First-principles data

formula	space group	functional	optical absorption coefficient for vertical transitions at a wavelength of 589 nm [per μm]	limiting efficiency of a 0.5-micrometre-thick solar cell based on the direct absorption spectrum [%]
Zn₃TlRb₄F₁₂	Im-3m	r²SCAN shifted to the HSE06 gap	0.00	14.7